Calculated properties

diamond (space group Fd-3m) doped with 1.56 at.% substitutional tin on carbon sites (2.8×10²¹ atoms/cm³), neutral dopants on a regular lattice, r2SCAN cell of the dopant-free crystal, SOC off by LAK on r²SCAN geometries (remark: not checked against measurements) => valence band edge shift due to doping (lowest split component) -1.043 eV, VBM spectral weight (lowest split component) 33 %, doping shift ΔEv of the second-lowest-energy component of the split VB edge 0.599 eV, SW of the 2nd-lowest VBM sublevel 62 %
Zn2SnO4 (P4122) with Mo at 1.5×10²¹ cm⁻³ on 12.5% of Sn sites, neutral dopants on a regular lattice, r2SCAN cell of the dopant-free crystal, SOC off by TASK on r²SCAN geometries (remark: not checked against measurements) => shift of the lowest majority-spin VBM-derived level upon doping -0.138 eV, majority-spin spectral weight of the lowest VBM sublevel 14 %, energy of the second-lowest majority-spin VBM-derived level relative to the undoped VBM 0.011 eV, spectral weight of the second-lowest majority-spin level derived from the valence-band edge 76 %
P6_3mc GaN with a substitutional Ca_Ga concentration of 6.1×10²⁰ cm⁻³ (1.39% of Ga sites), neutral dopants on a regular lattice, r2SCAN cell of the dopant-free crystal, SOC off by LAK on r²SCAN geometries (remark: not checked against measurements; its carriers are neither clearly free nor bound; the valence band edge is ill-defined) => dopant-induced shift ΔE of the lowest-lying sublevel of the minority-spin valence-band edge -0.084 eV, minority-spin spectral weight carried by the lowest level arising from the splitting of the valence band maximum (VBM) 33 %, dopant-induced shift ΔE of the second-lowest sublevel of the minority-spin valence-band edge 0.074 eV, minority-spin spectral weight of the second-lowest level of the split valence band edge 64 %
γ-InSe (R3m) with N on 6.25% of the Se sites (1.1×10²¹ cm⁻³), bulk layered crystal, periodic array of neutral dopants, site beside 3 In (in its layer's upper half, along z), at the undoped r2SCAN+rVV10 lattice, site symmetry 3m, no spin-orbit coupling by LAK on r²SCAN+rVV10 geometries (remark: not checked against measurements; another form is close in energy, and other methods may prefer it; its carriers are neither clearly free nor bound; the valence band edge is ill-defined) => dopant-induced shift ΔE of the lowest-lying sublevel of the minority-spin valence-band edge -0.669 eV, minority-spin spectral weight carried by the lowest level arising from the splitting of the valence band maximum (VBM) 27 %, dopant-induced shift ΔE of the second-lowest sublevel of the minority-spin valence-band edge 0.376 eV, minority-spin spectral weight of the second-lowest level of the split valence band edge 64 %
CdTe (F-43m) at a substitutional Cu doping level of 9.0×10²⁰ cm⁻³ (Cd-site dopant fraction x = 6.25%), ordered neutral dopants, r2SCAN+rVV10 lattice parameters of the pristine host, spin-orbit coupling neglected by TASK on r²SCAN geometries (remark: not checked against measurements) => dopant-induced shift ΔE of the lowest-lying sublevel of the minority-spin valence-band edge -0.471 eV, minority-spin spectral weight carried by the lowest level arising from the splitting of the valence band maximum (VBM) 16 %, dopant-induced shift ΔE of the second-lowest sublevel of the minority-spin valence-band edge 0.248 eV, minority-spin spectral weight of the second-lowest level of the split valence band edge 80 %
Sb-doped cubic SrTiO3 (Pm-3m) with 3.7% of the Ti sites substituted (6.2×10²⁰ cm⁻³), neutral dopants on a regular lattice, r2SCAN cell of the dopant-free crystal, SOC off by LAK on r²SCAN geometries (remark: not checked against measurements; forms that distort the whole host were lower) => valence band edge shift due to doping (lowest split component) -0.166 eV, VBM spectral weight (lowest split component) 13 %, doping shift ΔEv of the second-lowest-energy component of the split VB edge -0.029 eV, SW of the 2nd-lowest VBM sublevel 86 %
In2O3 (Ia-3) with As on 3.12% of the In sites (9.5×10²⁰ cm⁻³), periodic array of neutral dopants, site beside 6 O, at the undoped r2SCAN lattice, site symmetry 1, no spin-orbit coupling by TASK on r²SCAN geometries (remark: not checked against measurements; another form is close in energy, and other methods may prefer it) => valence band edge shift due to doping (lowest split component) -0.287 eV, VBM spectral weight (lowest split component) 11 %, doping shift ΔEv of the second-lowest-energy component of the split VB edge -0.107 eV, SW of the 2nd-lowest VBM sublevel 26 %, shift of the third-lowest valence-band-edge sublevel upon doping -0.023 eV, share of spectral weight in the third-lowest sublevel of the split VBM 8 %
ZnSe (F-43m) with P on 3.12% of the Se sites (6.9×10²⁰ cm⁻³), periodic array of neutral dopants, at the undoped r2SCAN lattice, no spin-orbit coupling by LAK on r²SCAN geometries (remark: not checked against measurements) => valence band edge shift due to doping (lowest split component) -0.455 eV, VBM spectral weight (lowest split component) 10 %, doping shift ΔEv of the second-lowest-energy component of the split VB edge 0.132 eV, SW of the 2nd-lowest VBM sublevel 89 %
Zn2SnO4 (P4122) with W at 3.1×10²¹ cm⁻³ on 12.5% of Zn sites, ordered array of neutral impurities, 6 nearest-neighbor O, pure host's r2SCAN lattice, local symmetry 2, spin-orbit coupling neglected by DFT (r2SCAN) (remark: not checked against measurements; the valence band edge is ill-defined) => shift of the lowest majority-spin VBM-derived level upon doping -0.190 eV, majority-spin spectral weight of the lowest VBM sublevel 24 %, energy of the second-lowest majority-spin VBM-derived level relative to the undoped VBM -0.148 eV, spectral weight of the second-lowest majority-spin level derived from the valence-band edge 24 %, ΔE of the third-lowest VBM-derived level on doping, majority spin 0.023 eV, SW of the third-lowest valence-band-edge sublevel, majority spin 25 %
Mn-doped ZnO (P63mc, 2.78% of Zn sites substituted, 1.2×10²¹ cm⁻³), neutral dopants on a regular lattice, r2SCAN cell of the dopant-free crystal, SOC off by DFT (r2SCAN) (remark: not checked against measurements) => shift of the lowest majority-spin VBM-derived level upon doping -0.077 eV, majority-spin spectral weight of the lowest VBM sublevel 81 %, energy of the second-lowest majority-spin VBM-derived level relative to the undoped VBM 0.904 eV, spectral weight of the second-lowest majority-spin level derived from the valence-band edge 15 %
Mn-doped 2H-MoSe2 (P63/mmc) with 4.17% of Mo sites substituted (6.7×10²⁰ cm⁻³), bulk, neutral dopants in a periodic supercell, pristine r2SCAN+rVV10 lattice constants, C2v site symmetry, SOC neglected by TASK on r²SCAN+rVV10 geometries (remark: not checked against measurements; another form is close in energy, and other methods may prefer it; the valence band edge is ill-defined) => shift of the lowest majority-spin VBM-derived level upon doping -0.194 eV, majority-spin spectral weight of the lowest VBM sublevel 59 %, energy of the second-lowest majority-spin VBM-derived level relative to the undoped VBM 0.200 eV, spectral weight of the second-lowest majority-spin level derived from the valence-band edge 25 %, ΔE of the third-lowest VBM-derived level on doping, majority spin 0.592 eV, SW of the third-lowest valence-band-edge sublevel, majority spin 12 %
cubic SrTiO3 (Pm-3m) with Ta at 12.5% of the Ti positions and a dopant density of 2.1 × 10²¹ /cm³, neutral dopants on a regular lattice, r2SCAN cell of the dopant-free crystal, SOC off by DFT (r2SCAN) (remark: not checked against measurements; forms that distort the whole host were lower) => valence band edge shift due to doping (lowest split component) -0.321 eV, VBM spectral weight (lowest split component) 27 %, doping shift ΔEv of the second-lowest-energy component of the split VB edge -0.123 eV, SW of the 2nd-lowest VBM sublevel 72 %
P6_3mc ZnO with a substitutional Y_Zn concentration of 5.9×10²⁰ cm⁻³ (1.39% of Zn sites), neutral dopants on a regular lattice, r2SCAN cell of the dopant-free crystal, SOC off by DFT (r2SCAN) (remark: not checked against measurements) => valence band edge shift due to doping (lowest split component) -0.258 eV, VBM spectral weight (lowest split component) 10 %, doping shift ΔEv of the second-lowest-energy component of the split VB edge 0.014 eV, SW of the 2nd-lowest VBM sublevel 85 %
AlN (P63mc) with P on 2.78% of the N sites (1.3×10²¹ cm⁻³), periodic array of neutral dopants, at the undoped r2SCAN lattice, no spin-orbit coupling by LAK on r²SCAN geometries (remark: not checked against measurements; the valence band edge is ill-defined) => valence band edge shift due to doping (lowest split component) -0.228 eV, VBM spectral weight (lowest split component) 63 %, doping shift ΔEv of the second-lowest-energy component of the split VB edge 0.497 eV, SW of the 2nd-lowest VBM sublevel 34 %
heavily doped Si (Fd-3m) with Mn substituting for 0.781% of the host atoms (3.9×10²⁰ cm⁻³), neutral dopants on a regular lattice, r2SCAN cell of the dopant-free crystal, SOC off by DFT (r2SCAN) (remark: not checked against measurements; the valence band edge is ill-defined) => shift of the lowest majority-spin VBM-derived level upon doping -0.142 eV, majority-spin spectral weight of the lowest VBM sublevel 74 %, energy of the second-lowest majority-spin VBM-derived level relative to the undoped VBM 0.668 eV, spectral weight of the second-lowest majority-spin level derived from the valence-band edge 24 %